First-principles data

IrAsTe (#31) / r2SCAN+D4 / theoretical density: 10.68 g/cm3 / decomposition energy ΔEd (compound minus competing phases): 25 meV/atom [measured: IrAsTe (pyrite type, Pa-3): density 11.19 g/cm³ (298 K, X-ray density)]
LiYPtPb (#216) / PBE / theoretical density: 10.31 g/cm3 / decomposition energy ΔEd (compound minus competing phases): 32 meV/atom / cohesive energy (E_coh): 4.31 eV per atom / density of states at the Fermi energy: 0.006 per eV per atom
minrecordite (CaZn(CO3)2) / r2SCAN+rVV10 / theoretical density: 3.54 g/cm3 / decomposition energy ΔEd (compound minus competing phases): 6 meV/atom / cohesive energy (E_coh): 5.69 eV per atom [measured: density 3.45 g/cm³ (minrecordite)]
V4Mn3Cu (#229), spin-unpolarized / r2SCAN / theoretical density: 7.56 g/cm3 / cohesive energy (E_coh): 4.04 eV per atom / density of states at the Fermi energy: 0.46 per eV per atom